First-principles data

optB86b-vdW predicts that tetragonal In1 Pt2 Pu2 in P4/mbm, no. 127 (remark: not the ground state) has a magnetization M of 2.05 μB per atom. SOGGA predicts that the cubic Fe1 Ga1 Hf1 Ru1 (110) surface in F4̄3m, no. 216 (slab thickness = 8.6 Å) has a magnetization M of 0.32 μB per atom. DFT (PBEsol) gives the orthorhombic Fe1 Ge1 Nb1 (010) surface in Pnma, no. 62 (slab thickness = 7.6 Å) a magnetization M of 0.42 μB per atom. DFT (PBEsol) predicts that CrPt5 in Cmmm has a magnetization M of 0.41 μB per atom. HSE06 hybrid DFT gives the tetragonal Nb1 O4 V1 (001) surface in I4₁/a, no. 88 (slab thickness = 12.6 Å) a magnetization M of 0.33 μB per atom. r2SCAN+SOC predicts that a (0001) thin film of Au1 Pt2 (slab thickness ca. 14 Å, Miller indices {111} in the underlying cubic lattice, Ni substitution at the outermost Pt positions) has a magnetization M of 0.30 μB per atom. BEEF-vdW gives cubic Ba2 Ca1 Fe1 O6 in Fm3̄m, no. 225 a magnetization M of 0.40 μB per atom. DFT (PBEsol) predicts that the tetragonal Au2 Gd2 Sn1 (100) surface in P4/mbm, no. 127 (slab thickness = 3.9 Å) has a magnetization M of 2.87 μB per atom. r2SCAN+rVV10 gives tetragonal cobalt(II) dicyanamide in P4₂/mnm, no. 136 a magnetization M of 0.27 μB per atom. r2SCAN+rVV10 predicts that trigonal Cr1 F6 Mg1 Rb1 in P312, no. 149 has a magnetization M of 0.33 μB per atom. SCAN+rVV10 gives orthorhombic Mo3 O8 Pb1 in Immm, no. 71 a magnetization M of 0.33 μB per atom. DFT (PBEsol) predicts that the LiMgPdSn-type TiFeCoSn (110) surface (slab thickness = 6.3 Å) (remark: doubtful) has a magnetization M of 0.09 μB per atom.